r2SCAN+rVV10 gives Rb3La3HfS8 (R-3m) an average volume per atom of 30.8 Å^3/atom. r²SCAN predicts that TiTaMo6 (P4/mmm) has a formation energy from the elements of -0.12 eV/atom. r²SCAN predicts that Ag8Ga2Al3 (C2/m) has an Ag 4d PDOS at E_F (states/eV/Ag atom) of 0.044, a Ga 4s PDOS at E_F (states/eV/Ga atom) of 0.067, a Ga 4p PDOS at E_F (states/eV/Ga atom) of 0.37 and an Al 3p PDOS at E_F (states/eV/Al atom) of 0.29. r²SCAN predicts that LaPd₂Au₁₀ (Fmmm) has a La 5d PDOS at E_F (states/eV/La atom) of 0.48, a La 4f PDOS at E_F (states/eV/La atom) of 0.068, a Pd 4d PDOS at E_F (states/eV/Pd atom) of 0.35 and an Au 5d PDOS at E_F (states/eV/Au atom) of 0.094. r²SCAN predicts that MnFe (P4/mmm) has an interband part of Im ε(ω) at a photon energy of 3 eV of 22 and an interband part of Im ε(ω) at a photon energy of 5 eV of 6.6. HSE06 predicts that Ba4SeSI2 (P2/m) has a computed band gap E_g of 0.00 eV. r²SCAN gives Ta₂V₃Mo₄ (C2/m) a product of resistivity and electron mean free path along the least favourable axis of 9.76 ×10⁻¹⁶ Ω m². r²SCAN predicts that AmHP₄O₁₂ (P1̄) has an electron occupation of the 3p subshell per phosphorus atom of 1.0, a normalized first moment of the occupied P 3p projected density of states about the VBM of -7.44 eV, an electron occupation of the 2p subshell per oxygen atom of 4.8 and a normalized first moment of the occupied O 2p projected density of states about the VBM of -4.95 eV. r²SCAN predicts that KSn₂ (P6₃/mmc) has a formation energy from the elements of -0.21 eV/atom. r²SCAN predicts that Ca2AuZn4Ga3 (P-4m2) has a K_0 of 69 GPa. r²SCAN predicts that CaRh6Bi4 (P-6m2) has a Fermi-level density of states of 0.50 per eV per atom. r²SCAN predicts that Al₃BC₃ (P6₃cm) has a mean Al Bader volume of 4.4 Å^3, a mean B Bader volume of 3.9 Å^3 and a mean C Bader volume of 20.9 Å^3. r²SCAN gives La₃Ni₂Ga₄ (C2/m) a La 5d PDOS at E_F (states/eV/La atom) of 0.42, a La 4f PDOS at E_F (states/eV/La atom) of 0.067, a Ni 3d PDOS at E_F (states/eV/Ni atom) of 0.35, a Ga 4s PDOS at E_F (states/eV/Ga atom) of 0.018 and a Ga 4p PDOS at E_F (states/eV/Ga atom) of 0.31. r²SCAN predicts that Li₆Te₂S (I4/mmm) has an electron band mass of 0.40 m_e. r²SCAN gives YCuAl₃ (Pnma) an average volume per atom of 17.8 Å^3/atom. r2SCAN+U predicts that Tl₂AgCeCl₆ (P2₁/c) has an average volume per atom of 29.7 Å^3/atom. r²SCAN gives NaLiRuF6 (C2/c) a m_h* at 6° from [101̄] of 29 m_e and an effective hole mass parallel to b of 46 m_e. r²SCAN predicts that Ba₂PdGa₅ (Cmcm) has an electron occupation of the 4p subshell per gallium atom of 2.2 and a band center ε_4p − E_F of occupied Ga states of -2.71 eV. r2SCAN+U gives CuMg14ZnO16 (Pmmm) an E above hull of 16 meV per atom and a ρ_calc of 4.03 g/cc. r²SCAN predicts that CoPdCu (P4/nmm) has an interband part of Im ε(ω) at a photon energy of 0.5 eV of 58, an interband part of Im ε(ω) at a photon energy of 0.75 eV of 49, an interband part of Im ε(ω) at a photon energy of 1 eV of 45, an interband part of Im ε(ω) at a photon energy of 1.25 eV of 41, an interband part of Im ε(ω) at a photon energy of 1.5 eV of 31 and an interband part of Im ε(ω) at a photon energy of 2 eV of 16. r²SCAN gives HfZr₂Pt₂ (P4/mbm) a mean Hf Bader volume of 19.1 Å^3, a mean Zr Bader volume of 14.1 Å^3 and a mean Pt Bader volume of 25.8 Å^3. r²SCAN predicts that Zr₂V₂FeCo (Amm2) has a Fermi-level density of states of 0.87 per eV per atom. r2SCAN+U gives Ca₃CeV₄O₁₂ (Pm) a mean Ca Bader volume of 11.3 Å^3, a mean Ce Bader volume of 15.9 Å^3, a mean V Bader volume of 6.9 Å^3 and a mean O Bader volume of 12.0 Å^3. r2SCAN+rVV10 gives CsTlAl₂Cl₈ (R3̄) a shortest Al–Cl distance of 2.15 angstrom, a shortest Tl–Cl distance of 3.22 angstrom and a shortest Cs–Cl distance of 3.54 angstrom.